formula	symmetry	case	theory	remark	result	lab value
YSc₅Pd₆	P4/mmm, tetragonal	-	DFT-r2SCAN	-	ΔEf -0.90 eV/atom	-
LiDy₂Ir₂	Immm, orthorhombic	(101) face	DFT-r2SCAN	-	surface formation energy 1.31 J/m^2	-
MnFeB₃	Cmcm, orthorhombic	-	DFT-r2SCAN	-	bulk modulus B0 223 GPa	-
Sc₂Hf₃N₅	C2/m, monoclinic	-	DFT-r2SCAN	-	bulk modulus B0 253 GPa	-
LaCoB	P4/nmm, tetragonal	-	DFT-r2SCAN	-	theoretical density 6.40 g/cm³; ΔE vs. competing phases -8 meV per atom; cohesion energy 5.32 eV/atom; total density of states (TDOS) at EF 0.51 per eV per atom	-
KPrTe2	R-3m	-	DFT-HSE06	4f levels left out	calculated minimum vertical gap between the valence and conduction bands 2.65 eV; calculated electronic band gap Eg with SOC included 1.58 eV	-
Na₂MnSe₂	Ibam, orthorhombic	-	DFT-r2SCAN	-	max. atomic moment 4.10 Bohr magnetons; magnetisation μ0M 0.00 T; energy advantage of parallel spin alignment over the best alternative arrangement -228 meV per magnetic atom	-
Zr₅Si₄	Pnma, orthorhombic	(010) face	DFT-r2SCAN	-	E_vac − EF 4.91 eV	-
Ag₃MnF₇	P4/mbm, tetragonal	-	r2SCAN+rVV10	-	max. atomic moment 2.45 Bohr magnetons; magnetisation μ0M 0.00 T; energy advantage of parallel spin alignment over the best alternative arrangement -1 meV per magnetic atom	-
LuPt2B	P6222	(11-22) surface	DFT-r2SCAN	-	E_vac − EF 4.34 eV	-
Sr17Cu18AgP18	C2	(201) surface	DFT-r2SCAN	-	surface formation energy 0.98 J/m^2	-
K₄Bi₂O₅	P1̄, triclinic	-	DFT-r2SCAN	-	volume 20.6 A^3/atom	-
C₂N₂	Pbca, orthorhombic	(001) face, against: Si	band alignment in DD-RSH-CAM (as a correction to r2SCAN+rVV10)	about 0.5 eV more on a face of like energy	barrier for holes from silicon by DD-RSH-CAM 5.60 eV	-
BaCd₁₁	I4₁/amd, tetragonal	-	DFT-r2SCAN	-	theoretical density 8.09 g/cm³; ΔE vs. competing phases -10 meV per atom; cohesion energy 1.35 eV/atom; total density of states (TDOS) at EF 0.20 per eV per atom	density 8.15 g/cm³ (BaCd11 type, X-ray density, X-ray diffraction)
Cu₄Hg₈PdGa₃S₁₆	I4̄, tetragonal	-	DFT-r2SCAN	-	shear modulus G 23 GPa; Young's modulus 61 GPa	-
Pd₆P	P2₁/c, monoclinic	(011) face	DFT-r2SCAN	-	E_vac − EF 4.98 eV	-